First-principles data

Calculations on Be on Mg's site in rutile MgF2 (P42/mnm) (in the growth that favours it most, with chemical potentials relative to the elements of -8.34 eV for Be and -9.34 eV for Mg) with r2SCAN with HSE06 band edges + a polaron self-interaction correction (remark: not checked against measurements) yield a formation energy at the VBM for charge state +1 of -0.84 eV.
With r2SCAN with HSE06 band edges, we obtain for a W-for-B substitution (W_B) in Al₇BN₈ (Cm) (atomically ordered alloy, growth limit most favourable to defect formation, tungsten and boron chemical potentials of 0 and -1.72 eV, respectively, measured from the elements) (remark: the host itself is unstable; the chemical potentials are unsure; not checked against measurements) a formation energy at the VBM for charge state +2 of -4.22 eV, a formation energy at the VBM for charge state +1 of -2.16 eV, a formation energy at the VBM for charge state 0 of 1.60 eV, a formation energy at the VBM for charge state -1 of 5.87 eV, a formation energy at the VBM for charge state -2 of 11.13 eV and an E_form (E_F at midgap) of 0.39 eV.
Calculations on a Pb-for-Ti substitution (Pb_Ti) in tetragonal perovskite barium titanate (under the most favourable growth conditions for the dopant, Δμ_Pb = -1.39 eV and Δμ_Ti = -8.87 eV relative to the elemental phases) with r2SCAN with HSE06 band edges (remark: the perfect host is probably unstable at 0 K; not checked against measurements) yield a formation energy at the VBM for charge state 0 of 0.32 eV, a formation energy at the VBM for charge state -1 of 3.19 eV, a formation energy at the VBM for charge state -2 of 5.62 eV and an E_form (E_F at midgap) of 0.32 eV.
Calculations on a Sn-for-Ge substitution (Sn_Ge) in α-quartz germanium dioxide (under the most favourable growth conditions for the dopant, Δμ_Sn = -0.33 eV and Δμ_Ge = 0 eV relative to the elemental phases) with r2SCAN with HSE06 band edges (remark: not checked against measurements) yield a formation energy at the VBM for charge state +2 of 0.41 eV.
Calculations on interstitial Pd in zinc-blende CdTe (F-43m) (in the growth that favours it most, with chemical potentials relative to the elements of -0.35 eV for Pd) with r2SCAN+rVV10 with HSE06 band edges (remark: a lower state may be missing; the defect may not keep this charge in a larger cell; not checked against measurements) yield a formation energy at the VBM for charge state +2 of 1.11 eV.
With r2SCAN with HSE06 band edges, we obtain for interstitial Ni in InAlP2 (P-4m2) (in the growth that favours it most, with chemical potentials relative to the elements of -0.47 eV for Ni) (remark: a lower state may be missing; the defect may not keep this charge in a larger cell; an unsure finite-size correction; not checked against measurements) a formation energy at the VBM for charge state +3 of 1.24 eV.
With r2SCAN+rVV10 with HSE06 band edges, we obtain for a Bi-for-Cd substitution (Bi_Cd) in wurtzite cadmium sulfide (under the most favourable growth conditions for the dopant, Δμ_Bi = 0 eV and Δμ_Cd = -0.81 eV relative to the elemental phases) (remark: not checked against measurements) a formation energy at the VBM for charge state +2 of -0.50 eV, a formation energy at the VBM for charge state +1 of -0.63 eV and an E_form (E_F at midgap) of 0.49 eV.
Calculations on Ce on Al's site in rhombohedral LaAlO3 (R-3c) (in the growth that favours it most, with chemical potentials relative to the elements of -2.09 eV for Ce and -1.78 eV for Al) with r2SCAN with HSE06 band edges (remark: not converged with the cell's size; the defect may not keep this charge in a larger cell; not checked against measurements) yield a formation energy at the VBM for charge state -1 of 10.38 eV.
With r2SCAN with HSE06 band edges, we obtain for a Bi-for-Dy substitution (Bi_Dy) in cubic dysprosium oxide (at the 8a Wyckoff position, CN = 6 (O), d_avg = 2.28 Å, growth conditions most favourable for incorporation, Δμ(Bi) = -1.56 eV, Δμ(Dy) = -7.83 eV, zero = pure element) (remark: the guest's 4f shell is frozen; not checked against measurements) a formation energy at the VBM for charge state +2 of -3.22 eV, a formation energy at the VBM for charge state +1 of -1.44 eV, a formation energy at the VBM for charge state 0 of 0.25 eV, a formation energy at the VBM for charge state -1 of 4.99 eV, a formation energy at the VBM for charge state -2 of 9.71 eV and an E_form (E_F at midgap) of 0.25 eV.
Calculations on a C-for-As substitution (C_As) in ordered In₀.₂₅Al₀.₇₅As (P-43m) (atomically ordered alloy, growth limit most favourable to defect formation, carbon and arsenic chemical potentials of 0 and -0.78 eV, respectively, measured from the elements) with r2SCAN with HSE06 band edges (remark: not checked against measurements) yield a formation energy at the VBM for charge state -1 of 2.43 eV and an E_form (E_F at midgap) of 1.35 eV.
With r2SCAN with HSE06 band edges + a polaron self-interaction correction, we obtain for a Ba-for-Al substitution (Ba_Al) in ordered Sc₀.₁₂₅Al₀.₈₇₅N (Cm) (ordered alloy, Wyckoff position 2a, neighbors: 4 N, mean distance 1.91 Å, optimal growth conditions for incorporation on this site, element-referenced chemical potentials Ba: -0.48 eV, Al: -2.23 eV) (remark: the host itself is unstable; the chemical potentials are unsure; not converged with the cell's size; not checked against measurements) a formation energy at the VBM for charge state 0 of 4.89 eV.
With r2SCAN with HSE06 band edges, we obtain for I on Se's site in zinc-blende ZnSe (F-43m) (in the growth that favours it most, with chemical potentials relative to the elements of -1.06 eV for I and -1.7 eV for Se) (remark: not checked against measurements) a formation energy at the VBM for charge state +1 of -0.98 eV and an E_form (E_F at midgap) of 0.23 eV.